First-principles data

formula & symmetry & system & method & remark & energy of substitution [eV] \\
\hline
Pd$_5$AuAs & P4/mmm, No. 123 & In dopant on a Pd site (In$_{\mathrm{Pd}}$) (11-fold site), 1 in every 20 substituted & SevenNet-0 (machine-learned potential) & - & -0.4 \\
Y$_2$CSe & P6$_3$/mmc, No. 194 & Cl dopant on a Se site (Cl$_{\mathrm{Se}}$), 1 in every 8 substituted & GGA-PBEsol & - & -0.5 \\
Ta$_4$C$_2$SbAs & P-6m2, No. 187 & Si dopant on an As site (Si$_{\mathrm{As}}$), 1 in every 4 substituted & r²SCAN+D3(BJ)-ATM+SOC & - & 0.5 \\
TaPtSSe$_3$ & P3m1, No. 156 & Cl dopant on a Se site (Cl$_{\mathrm{Se}}$) (site 3 of 3), 1 in every 12 substituted & rVV10 & - & 0.0 \\
PdNiGe & P4/nmm, No. 129 & Sb dopant on a Pd site (Sb$_{\mathrm{Pd}}$), 1 in every 8 substituted & PET-OMat-S (machine-learned potential) & - & 2.7 \\
CuAuO$_2$ & P6$_3$/mmc, No. 194 & N dopant on an O site (N$_{\mathrm{O}}$), 1 in every 16 substituted & r²SCAN & - & 3.2 \\
Sr$_2$Pt$_3$Sn & R-3m, No. 166 & La dopant on a Sr site (La$_{\mathrm{Sr}}$), 1 in every 8 substituted & PET-OMat-S (machine-learned potential) & - & -0.5 \\
KNa4I5 & Immm & Ca substituting for K, 1 in 5 & HSE & doubtful & 1.5 \\
Cd2SeTe & Pmc21 & S substituting for Se, 1 in 8 & GGA-PBEsol & - & -0.1 \\
Mg$_2$VRh$_5$B$_2$ & P4/mbm, No. 127 & Ta dopant on a vanadium site (Ta$_{\mathrm{V}}$), 1 in every 4 substituted & PET-OMat-S (machine-learned potential) & - & -0.3 \\
HfPd$_3$Te$_7$Se & P3m1, No. 156 & Pb dopant on a Pd site (Pb$_{\mathrm{Pd}}$) (site 3 of 3), 1 in every 9 substituted & GGA-PBEsol & doubtful: it includes the strain energy of another functional's geometry & 0.9 \\
Nb$_5$Si$_3$ & Fmmm, No. 69 & Pd dopant on a Si site (Pd$_{\mathrm{Si}}$) (9-fold site), 1 in every 12 substituted & r²SCAN+rVV10 & doubtful & 2.0 \\
Cu2CdSnS2Se2 & Fmm2 & P substituting for Se, 1 in 8 & GGA-PBEsol & - & 0.9 \\
BaIrP & P2$_1$3, No. 198 & Se dopant on a P site (Se$_{\mathrm{P}}$), 1 in every 8 substituted & SCAN+rVV10 & doubtful: it includes the strain energy of another functional's geometry & 0.3 \\
Ir$_5$InAl$_4$ & P4/mmm, No. 123 & Cd dopant on an In site (Cd$_{\mathrm{In}}$), 1 in every 4 substituted & r²SCAN+SOC & doubtful: it includes the strain energy of another functional's geometry & 0.2 \\
alpha-B & R-3m, No. 166 & substitutional Fe atom (Fe$_{\mathrm{B}}$) (6-fold site), 1 in every 48 substituted & LDA & doubtful: it includes the strain energy of another functional's geometry & 3.0 \\
InGaZnO4 & R3m & Bi substituting for In, 1 in 4 & r²SCAN+rVV10 & - & 2.2 \\
Zr$_3$SnN & Cmcm, No. 63 & C dopant on a N site (C$_{\mathrm{N}}$), 1 in every 6 substituted & HSE & - & 1.4 \\
In$_4$Te$_2$SeS & R3m, No. 160 & Sn dopant on an In site (Sn$_{\mathrm{In}}$) (site 1 of 4), 1 in every 16 substituted & LDA & doubtful: it includes the strain energy of another functional's geometry & 0.9 \\
NbW$_3$Si$_8$ & P4/mmm, No. 123 & Sb dopant on a Si site (Sb$_{\mathrm{Si}}$) (site 4 of 4), 1 in every 32 substituted & GGA-PBEsol & - & 1.6 \\
CoSb2-type IrN$_2$ & - & Si dopant on an Ir site (Si$_{\mathrm{Ir}}$), 1 in every 12 substituted & r²SCAN+D3(BJ)-ATM+SOC & doubtful: the cell isn't fully relaxed & -1.3 \\
Ba$_2$CuO$_3$ & Immm, No. 71 & Ta dopant on a Cu site (Ta$_{\mathrm{Cu}}$), 1 in every 5 substituted & r²SCAN & - & -3.9 \\
Mg$_2$HfIn & P4/mmm, No. 123 & Cd dopant on an In site (Cd$_{\mathrm{In}}$), 1 in every 8 substituted & r²SCAN & - & 0.6 \\
Nb$_3$Te & Pm-3n, No. 223 & I dopant on a Te site (I$_{\mathrm{Te}}$), 1 in every 8 substituted & optB86b-vdW & doubtful: it includes the strain energy of another functional's geometry & 1.7 \\